Within PBEsol, YGaP2 (P3m1) is found to have an electron effective mass of 0.11 m₀.

Within r²SCAN, antifluorite dilithium telluride is found to have an electron effective mass of 0.35 m₀.

Within LDA, hexagonal Sc2InAlO6 (P-6m2) is found to have an electron effective mass of 0.57 m₀.

Within PBE, rhombohedral CdPbSSe (R3m) (+0.5% biaxial strain in the (11-20) plane) is found to have an electron effective mass of 0.21 m₀.

rhombohedral Ge2SiN4 (R3m) was studied in PBE, where its electron effective mass equals 0.38 m₀.

Within PBE, monoclinic Cu3In2AlO6 (C2/m) (at 3 GPa) is found to have an electron effective mass of 0.50 m₀.

orthorhombic Ga4AlP4As (Imm2) (+0.8% biaxial strain in the (001) plane) was studied in PBEsol, where its electron effective mass equals 0.31 m₀.

Within PBEsol, high quartz (silicon(IV) oxide) (+1.2% biaxial strain in the (0001) plane) is found to have an electron effective mass of 0.52 m₀. Experimentally, SiO2 (amorphous) has an electron mass of 0.5 m_e (film, tunnelling effective mass, thermally grown thin oxide, Fowler-Nordheim tunnelling).

Within PBE, trigonal Cd2MgSe3 (P3m1) (+4.5% uniaxial strain along [1-100]) is found to have an electron effective mass of 0.10 m₀.

monoclinic ScInYGaN4 (P2/m) was studied in GLLB-SC, where its electron effective mass equals 0.12 m₀.

Within r²SCAN, a two-dimensional crystal of WMoTe4 is found to have an electron effective mass of 0.39 m₀.

trigonal Zn5HgTe6 (P3m1) was studied in BLYP, where its electron effective mass equals 0.07 m₀.